First-principles data

Task: estimate the optB88-vdW on rev-vdW-DF2 geometries result for an ordered monolayer of the carboxylic acid C11H5F17O2 (R-COOH → RCOO* + H*, R = 1H,1H,2H,2H-perfluorodecyl, H* on a surface anion) on bare (001) surface of the monoclinic polymorph of HfO2 (molecular coverage 1.9 nm⁻², 1 per periodic cell) (remark: this kind of calculation missed its lab check; such changes were mostly too negative; includes a rearrangement of the surface).
Answer: ΔΦ (vacuum level shift, no band bending) -0.25 eV

Task: estimate the BEEF-vdW on rev-vdW-DF2 geometries result for an ordered monolayer of the carboxylic acid C13H23F3O2 (R-COOH → RCOO* + ½ H2, R = 12,12,12-trifluorododecyl) on bare Mo(110) substrate (molecular coverage 3.58 nm⁻², 1 per periodic cell) (remark: this kind of calculation missed its lab check; such changes were mostly too negative; a carboxylate has bent over, and binds through its carbon too).
Answer: work-function modification Δϕ due to the coating 0.18 eV

Q: What does r²SCAN+rVV10 on rev-vdW-DF2 geometries give for an ordered monolayer of the alkyne C6H10 (R-C≡CH → RCC* + ½ H2, R = butyl) on bare Cu(100) substrate (molecular coverage 5.26 nm⁻², 2 per periodic cell) (remark: this kind of calculation missed its lab check; such changes were mostly too negative)?
A: The work-function modification Δϕ due to the coating is -1.99 eV.

Q: What does rev-vdW-DF2 give for an ordered monolayer of the alcohol C4H10O (R-OH → RO* + H*, R = butyl, H* on a surface anion) on clean TiO2 anatase (101) (molecular coverage 5.17 nm⁻², 2 per periodic cell) (remark: this kind of calculation missed its lab check; such changes were mostly too negative; protons moved, so the layer isn't quite the equation's product)?
A: The ΔΦ (vacuum level shift, no band bending) is -2.14 eV.

Task: estimate the rev-vdW-DF2 result for an ordered monolayer of the thiol C12H26S (R-SH → RS* + ½ H2, R = dodecyl) on bare W(110) substrate (molecular coverage 4.04 nm⁻², 2 per periodic cell) (remark: this kind of calculation missed its lab check; such changes were mostly too negative).
Answer: work-function modification Δϕ due to the coating -2.07 eV

Task: estimate the rev-vdW-DF2 result for an ordered monolayer of the carboxylic acid C3H6O2 (R-COOH → RCOO* + ½ H2, R = ethyl) on bare Co(0001) substrate (molecular coverage 5.44 nm⁻², 2 per periodic cell) (remark: this kind of calculation missed its lab check; such changes were mostly too negative).
Answer: work-function modification Δϕ due to the coating -1.63 eV

Q: What does optB88-vdW on rev-vdW-DF2 geometries give for an ordered monolayer of the amine C4H11N (R-NH2 → RNH2*, R = butyl) on bare (0001) surface of α-Al2O3 (molecular coverage 5.11 nm⁻², 1 per periodic cell) (remark: this kind of calculation missed its lab check; such changes were mostly too negative)?
A: The ΔΦ (vacuum level shift, no band bending) is -3.71 eV.

Task: estimate the BEEF-vdW on rev-vdW-DF2 geometries result for an ordered monolayer of the thiol C18H38S (R-SH → RS* + ½ H2, R = octadecyl) on bare Ag(111) substrate (molecular coverage 4.63 nm⁻², 1 per periodic cell) (remark: this kind of calculation missed its lab check; without the metal adatoms that real thiolates bind; such changes were mostly too negative).
Answer: work-function modification Δϕ due to the coating -0.35 eV

Q: What does r²SCAN+rVV10 on rev-vdW-DF2 geometries give for an ordered monolayer of the thiol C4H10S (R-SH → RS* + H*, R = butyl, H* on a surface anion) on bare Cu2O(111) surface (molecular coverage 4.84 nm⁻², 3 per periodic cell) (remark: this kind of calculation missed its lab check; such changes were mostly too negative; a non-stoichiometric surface may be more stable; the molecules pull a cation off the surface, and may etch it)?
A: The ΔΦ (vacuum level shift, no band bending) is -1.06 eV.

Q: What does optB88-vdW on rev-vdW-DF2 geometries give for an ordered monolayer of the phosphonic acid C18H39O3P (R-PO(OH)2 → RPO3* + H2, R = octadecyl) on bare TiN(100) surface (molecular coverage 3.74 nm⁻², 1 per periodic cell) (remark: this kind of calculation missed its lab check; such changes were mostly too negative; noisy by about 0.05 eV)?
A: The work-function modification Δϕ due to the coating is 0.67 eV.